At the GFN1-xTB (tight binding) level, neutral C on the Si site (next to 2 C) in Si5C [Imm2, #44] (30-atom cell) shows a DOS near EF (about ±0.4 eV) of 0.125 states/eV per atom.
According to r²SCAN, a substitutional Hf impurity at the vanadium site in a sheet of VS2 (1 in 12) has a DOS near EF (about ±0.4 eV) of 0.396 states/eV per atom, a spin polarization near the Fermi level of 19.33 % and a maximum site-projected spin moment of 0.811 μB.
According to r²SCAN, a substitutional Sc impurity at the Ta site in TaTiSi4 [F222, #22] (25% Sc) has a DOS near EF (about ±0.4 eV) of 0.261 states/eV per atom.
At the vdW-DF level, a substitutional I impurity at the Se site in WNbS2Se2 [P-6m2, #187] (1 in 8) (remark: doubtful) shows a DOS near EF (about ±0.4 eV) of 0.313 states/eV per atom.
According to GGA-PBEsol, Mo3TaW4 [Pm, #6] has a DOS near EF (about ±0.4 eV) of 0.536 states/eV per atom and a ΔH_mix relative to WMo (Ama2) and WTa (Ama2) of -24.44 meV/atom.
According to r2SCAN+rVV10, a substitutional As impurity at the S site (site 1 of 2) in SnSTe [P3m1, #156] (1 in 8) has a DOS near EF (about ±0.4 eV) of 0.344 states/eV per atom.
At the r2SCAN+rVV10 level, Sb substituting for Te in Hf2ZrSe5Te [P3m1] (1 in 4) shows a DOS near EF (about ±0.4 eV) of 0.162 states/eV per atom.
At the rev-vdW-DF2 level, a substitutional Mo impurity at the vanadium site in VZr3C4 [Pm-3m, #221] (1 in 4) shows a DOS near EF (about ±0.4 eV) of 0.393 states/eV per atom.
According to LAK, V3NbTa2N6 [P-6, #174] has a DOS near EF (about ±0.4 eV) of 0.180 states/eV per atom.
According to DFT-LDA, CrMo2N3 [P-6m2, #187] has a DOS near EF (about ±0.4 eV) of 0.630 states/eV per atom.
At the AM05 level, lacunar spinel GaMo4S8 [F-43m, #216] (remark: doubtful) shows a DOS near EF (about ±0.4 eV) of 0.371 states/eV per atom.
At the DFT-LDA level, a substitutional Ni impurity at the Co site in PdCo2 [P-3m1, #164] (1 in 18) shows a DOS near EF (about ±0.4 eV) of 1.072 states/eV per atom, a spin polarization near the Fermi level of -46.34 %, a net μ_spin per cell of 31.1 μB and a maximum site-projected spin moment of 1.683 μB.
At the GGA-PBE level, Mo2WNb [Cmm2, #35] shows a DOS near EF (about ±0.4 eV) of 0.542 states/eV per atom.
According to GGA-PBEsol, neutral Sb on the In site in a sheet of InSbSe3 (20-atom cell) has a DOS near EF (about ±0.4 eV) of 0.124 states/eV per atom.
According to GGA-PBE, a neutral B interstitial in FeB-type HfSi [Pnma] (32-atom cell) has a DOS near EF (about ±0.4 eV) of 0.325 states/eV per atom.
According to r²SCAN, the neutral B interstitial in Zn2AuNi2Ti [P4mm, #99] (24-atom cell) has a DOS near EF (about ±0.4 eV) of 0.584 states/eV per atom.
At the r²SCAN level, a substitutional Sb impurity at the Ge site in ordered Ge0.5SiSn0.5C [P3m1, #156] (1 in 9) shows a DOS near EF (about ±0.4 eV) of 0.111 states/eV per atom.
According to LDA (VWN), rock-salt ScN [Fm-3m] has a DOS near EF (about ±0.4 eV) of 0.040 states/eV per atom.
According to r²SCAN, a neutral Ti-site vacancy (site 1 of 2) in MoTi4N5 [C2/m, #12] (30-atom cell) has a DOS near EF (about ±0.4 eV) of 0.321 states/eV per atom.
At the DFT-LDA level, In3GaSbBi3 [Pmm2, #25] shows a DOS near EF (about ±0.4 eV) of 0.388 states/eV per atom.
At the r2SCAN+rVV10 level, cubic perovskite SrNbO3 [Pm-3m] shows a DOS near EF (about ±0.4 eV) of 0.241 states/eV per atom.
At the PW91 level, a substitutional As impurity at the Ge site in ordered W0.5Mo0.5Ge0.5Si1.5 [Cm, #8] (25% As) shows a DOS near EF (about ±0.4 eV) of 0.185 states/eV per atom.
At the GFN1-xTB (tight binding) level, a neutral Nb self-interstitial in MoW2NbSe8 [Pmm2, #25] (24-atom cell) shows a DOS near EF (about ±0.4 eV) of 0.521 states/eV per atom.
At the r²SCAN level, a neutral Si-site vacancy (next to 1 C) in Si3C [R-3m, #166] (32-atom cell) shows a DOS near EF (about ±0.4 eV) of 0.160 states/eV per atom.